First-principles data

Q: What does GGA-PBEsol give for Cs3RbAu2P2 [Pm] (remark: doubtful)?
A: The static dielectric constant is 15.

Q: What does GGA-PBEsol give for Cs2K2NaLi3Te4 [Fmm2]?
A: The static dielectric constant is 10.

Q: What does r2SCAN+D3(BJ) give for YGa3N4 [I-42m]?
A: The static dielectric constant is 12.

Q: What does GGA-PBEsol give for LiScC [F-43m] (remark: doubtful)?
A: The static dielectric constant is 19.

Q: What does GGA-PBEsol give for LiAlC [F-43m]?
A: The static dielectric constant is 13.

Task: estimate the r2SCAN+D4 result for BaAlGaB2O7 [R3] (+2.4% [11-20] uniaxial strain).
Answer: static dielectric constant 6

Task: estimate the r2SCAN+D3(BJ) result for RbAuS [Cmcm].
Answer: static dielectric constant 8

Task: estimate the GGA-PBEsol result for KNa3H2O2Cl2 [Pm].
Answer: static dielectric constant 8